DFT results

Calculations on wakefieldite (yttrium orthovanadate) with DFT (PBEsol) yield a directionally averaged hole effective mass (harmonic mean) of 4.149 mₑ.
With r2SCAN+D3(BJ), we obtain for SnH3Br in Cmc2_1 a directionally averaged hole effective mass (harmonic mean) of 1.231 mₑ.
Calculations on VW2Se4Te2 in P3m1 (under biaxial strain of -3% in the (0001) plane) with rVV10 yield a unit-cell parameter a of 3.322 Å, a lattice constant c of 21.16 Å, a D_calc of 8.128 g/cm^3, a mean NN distance of 2.612 Å, a minimum first-shell distance around V of 2.698 Å and a distance from V to its farthest first-shell neighbor of 2.700 Å.
Calculations on MoHf2Ge2 in P4/mbm with PBEsol+DMFT yield a largest screened d-shell local moment in the paramagnetic phase of 0.034 μB, a maximum equal-time d-shell moment of 1.722 μB and a ratio of the quasiparticle effective mass to the band mass of 1.064.